First-principles data

[r2SCAN ΔSCF on r2SCAN+rVV10 geometries] bare Rh(111), surface Rh atom (bonded to 9 Rh, and to Cl of the adsorbate; level with the adsorbate-free surface's top heavy atom; one of 3 alike) beside the adsorbed product of the step MoO2Cl2 → MoO2Cl* + Cl*, coverage 1.01 per nm² (remark: its lab check passed, but had no case like this; the product may have lower forms): core-level Rh 3d5/2 binding energy (from the Fermi level, calibrated to one measured line) = 306.88 eV, core-level Rh 3d5/2 binding-energy shift (relative to the substrate's own line) = -0.34 eV, initial-state part of the Rh 3d5/2 shift (relative to the substrate's own line) = -0.40 eV, final-state (screening) part of the Rh 3d5/2 shift (relative to the substrate's own line) = 0.06 eV